Calculations on a (0001)-oriented slab of Hf₂Se (dihafnium selenide) (approximately 12 Å thick, with Ti on the outermost Hf sites) with GGA-PBEsol yield an average DOS within approximately ±0.2 eV of the Fermi level of 0.798 states/eV per atom, a DOS spin polarization near EF of -21.09 % and a maximum local spin moment of 0.643 μ_B.
With GGA-PBEsol, we obtain for a (110) slab of cubic MgHfPtPd (space group #216) (slab thickness = 9.1 Å) (remark: doubtful) an average DOS within approximately ±0.2 eV of the Fermi level of 0.630 states/eV per atom.
With r2SCAN+rVV10, we obtain for a (001) slab of monoclinic W₂Mo₈Cr (space group #12) (slab thickness = 13.4 Å) an average DOS within approximately ±0.2 eV of the Fermi level of 0.747 states/eV per atom.
Calculations on a (112̄0)-oriented slab of Sc₄Pt₂CuZn (~9 Å slab cut parallel to {110} of the cubic parent structure, with Fe occupying the outermost Cu sites) with GGA-PBEsol yield an average DOS within approximately ±0.2 eV of the Fermi level of 0.821 states/eV per atom.
Calculations on a (100) slab of tetragonal LaRhPF (space group #129) (slab thickness = 5.8 Å) with GGA-PBEsol yield an average DOS within approximately ±0.2 eV of the Fermi level of 0.501 states/eV per atom.
Calculations on the (10-11) surface of Au4Zn (space group R-3m) (10.0 Å film) with TM yield an average DOS within approximately ±0.2 eV of the Fermi level of 0.312 states/eV per atom.
With HSE06 hybrid DFT, we obtain for the (11-20) surface of LaY4Al2 (space group R-3m) (8.0 Å film) an average DOS within approximately ±0.2 eV of the Fermi level of 0.992 states/eV per atom.
With HISS, we obtain for a (100) film of ScCoC2 (about 12 Å thick, with Ni for the outermost Co) an average DOS within approximately ±0.2 eV of the Fermi level of 0.228 states/eV per atom.
With vdW-DF3-opt2, we obtain for a (110)-oriented slab of Zr₂MoCu (approximately 7 Å thick) an average DOS within approximately ±0.2 eV of the Fermi level of 1.097 states/eV per atom.
Calculations on the (001) surface of Mn3Co2 (space group C2/c) (5.8 Å film) with r2SCAN meta-GGA yield an average DOS within approximately ±0.2 eV of the Fermi level of 0.961 states/eV per atom, a DOS spin polarization near EF of -19.03 % and a maximum local spin moment of 3.867 μ_B.
Calculations on a (0001)-oriented slab of Au₈AgZn₆ (thickness ≈ 11 Å, indices referred to the ordered cell, Pd substituted for the outermost Au) with HISS (remark: doubtful) yield an average DOS within approximately ±0.2 eV of the Fermi level of 0.298 states/eV per atom.
With r2SCAN+SOC, we obtain for the (11-20) surface of AgSnBi (space group R-3m) (9.0 Å film) an average DOS within approximately ±0.2 eV of the Fermi level of 0.444 states/eV per atom.
Calculations on a (010)-oriented slab of MoPt₅ (approximately 12 Å thick, with Au on the outermost Pt sites) with HSE06 hybrid DFT yield an average DOS within approximately ±0.2 eV of the Fermi level of 0.393 states/eV per atom.
Calculations on a (101̄0) slab of hexagonal WPt₃ (space group #194) (slab thickness = 9.5 Å) with DFT-LDA yield an average DOS within approximately ±0.2 eV of the Fermi level of 0.716 states/eV per atom.
Calculations on a (101̄0) slab of hexagonal La₃RhAl₃Ge₂ (space group #189) (slab thickness = 12.5 Å) with r2SCAN+D3(BJ)-ATM+SOC yield an average DOS within approximately ±0.2 eV of the Fermi level of 0.484 states/eV per atom.
Calculations on YSc4 (space group I4/mmm) with rMS-RPBEl yield an average DOS within approximately ±0.2 eV of the Fermi level of 1.957 states/eV per atom.
Calculations on a (101̄0) slab of hexagonal Ca₃NiIn₃Ge₂ (space group #189) (slab thickness = 18.9 Å) with HSE06 hybrid DFT yield an average DOS within approximately ±0.2 eV of the Fermi level of 0.359 states/eV per atom.
With vdW-DF2, we obtain for MgSc2Pd4Sn (space group R-3m) an average DOS within approximately ±0.2 eV of the Fermi level of 0.440 states/eV per atom.
Calculations on hexagonal Y₆RuGa₂ (space group #189) with GGA-PBEsol yield an average DOS within approximately ±0.2 eV of the Fermi level of 1.170 states/eV per atom, an isotropic shear modulus μ (Hill approximation) of 21.59 GPa, an isotropic Young's modulus in the Voigt–Reuss–Hill (VRH) scheme of 58.28 GPa, a c11 of 86.67 GPa, a c12 of 49.08 GPa and a c13 of 56.16 GPa.
With GGA-PBEsol, we obtain for monoclinic LaCoAl (space group #12) an average DOS within approximately ±0.2 eV of the Fermi level of 0.703 states/eV per atom.
With optPBE-vdW, we obtain for tetragonal BaPt₄Si₄ (space group #87) an average DOS within approximately ±0.2 eV of the Fermi level of 0.276 states/eV per atom.
Calculations on tetragonal SrAgZnSi₂ (space group #119) with r2SCAN+D3(BJ) yield an average DOS within approximately ±0.2 eV of the Fermi level of 0.215 states/eV per atom.
With PBEsol+D3(BJ), we obtain for a (100) slab of tetragonal BaAg₂Ge₂ (space group #139) (slab thickness = 6.8 Å) an average DOS within approximately ±0.2 eV of the Fermi level of 0.443 states/eV per atom.
Calculations on a (101) slab of tetragonal Ta₂Pt (space group #139) (slab thickness = 13.7 Å) with r2SCAN meta-GGA yield an average DOS within approximately ±0.2 eV of the Fermi level of 0.743 states/eV per atom.